Calculated properties

Task: estimate the r²SCAN result for K3PdH5 in P4/mbm.
Answer: theoretical largest gap near E_F 3.333 eV and theoretical gap between the highest occupied and lowest unoccupied levels 3.333 eV

Q: What does HSE06 give for neutral V_{As} (next to 4 Al) in Al3As2InP2 in P3m1, no. 156 (32-atom cell) (remark: doubtful)?
A: The theoretical largest gap near E_F is 0.626 eV, the M_tot per cell is 0.500 μB and the highest spin magnetic moment among all atomic sites is 0.039 μB.

Task: estimate the HISS result for wurtz-kesterite Cu2S4SiZn.
Answer: theoretical largest gap near E_F 3.675 eV and theoretical gap between the highest occupied and lowest unoccupied levels 3.675 eV
Measurements on Cu2S4SiZn (orthorhombic, wurtzite-derived, Pmn21) find a band gap of 2.94 eV.

Task: estimate the HSE06 result for Mg_{Na} (site 1 of 2) in Cl6KLaNa2 in R3, no. 146 (1 in 6).
Answer: theoretical largest gap near E_F 5.537 eV, theoretical gap between the highest occupied and lowest unoccupied levels 0.890 eV, M_tot per cell 1 μB and highest spin magnetic moment among all atomic sites 0.427 μB

Q: What does r2SCAN50 give for neutral V_{S} (site 3 of 6) in NaP2S6Y in P-1, no. 2 (40-atom cell)?
A: The theoretical largest gap near E_F is 5.973 eV and the theoretical gap between the highest occupied and lowest unoccupied levels is 5.973 eV.

Q: What does GGA-PBEsol give for KSb2Se4 in P-1, no. 2?
A: The theoretical largest gap near E_F is 0.884 eV and the theoretical gap between the highest occupied and lowest unoccupied levels is 0.884 eV.

Q: What does HSE06 give for Ti_{Ag} in AgBC4N4 in P-43m, no. 215 (1 in 4)?
A: The theoretical largest gap near E_F is 3.107 eV, the M_tot per cell is 1 μB and the highest spin magnetic moment among all atomic sites is 0.955 μB.

Task: estimate the HSEsol result for wolframite-type InO4Ta.
Answer: theoretical largest gap near E_F 5.380 eV and theoretical gap between the highest occupied and lowest unoccupied levels 5.380 eV

Q: What does HSE06 give for neutral V_{Al} in AlCl4Cs in Pnma, no. 62 (24-atom cell) (remark: doubtful: the cell, or its vacuum, may be too small for this result)?
A: The theoretical largest gap near E_F is 2.349 eV and the theoretical gap between the highest occupied and lowest unoccupied levels is 2.349 eV.

Task: estimate the GGA-PBEsol result for neutral Te_{i} in HgSe3Te3Zn5 in P3m1, no. 156 (36-atom cell).
Answer: theoretical largest gap near E_F 0.676 eV and theoretical gap between the highest occupied and lowest unoccupied levels 0.676 eV

Q: What does DD-RSH-CAM give for neutral V_{Se} (site 1 of 2) in Pb4Se2SnTe3 in Imm2, no. 44 (30-atom cell)?
A: The theoretical largest gap near E_F is 0.412 eV and the theoretical gap between the highest occupied and lowest unoccupied levels is 0.412 eV.

Task: estimate the BEEF-vdW result for Cr_{Al} in delafossite AlCuO2 in R-3m, no. 166 (1 in 16).
Answer: theoretical largest gap near E_F 1.928 eV and theoretical gap between the highest occupied and lowest unoccupied levels 1.928 eV

Q: What does DD-r2SCANH give for KInW2O8 in P-3m1?
A: The theoretical largest gap near E_F is 8.471 eV and the theoretical gap between the highest occupied and lowest unoccupied levels is 8.471 eV.

Task: estimate the mBEEF result for In2Se5 in I4/m.
Answer: theoretical largest gap near E_F 1.808 eV and theoretical gap between the highest occupied and lowest unoccupied levels 1.808 eV

Q: What does HSE06 give for Cs_{Ba} (12-fold site) in Ba3O9SrTa2 in P-3m1, no. 164 (16.7% Cs) (remark: doubtful: the k-mesh, or the interpolation on it, may be too coarse)?
A: The theoretical largest gap near E_F is 4.184 eV and the theoretical gap between the highest occupied and lowest unoccupied levels is 0.110 eV.

Q: What does GGA-PBEsol give for neutral V_{P} in a sheet of PS3Zn (30-atom cell)?
A: The theoretical largest gap near E_F is 1.099 eV and the theoretical gap between the highest occupied and lowest unoccupied levels is 0.348 eV.